{"formula": "gas-phase ligand exchange MoO2(acac)2 + BCl3 → MoO2(acac)Cl + BCl2OC(CH3)(CHC(CH3)(O))", "case": "acac: acetylacetonate", "xc": "ωB97X-D3(BJ)", "Mo-Cl bond length in the first product (bond formed by the reaction) [Å]": 2.30, "Mayer bond order of the new Mo-Cl bond in the first product": 0.99, "Hirshfeld charge of Mo in the first product [e]": 0.92, "distance between the newly bonded B and O atoms in the second product [Å]": 1.50, "MBO of the newly formed B–O bond in product 2": 1.82, "q_Hirshfeld(B) in product 2 [e]": 0.14}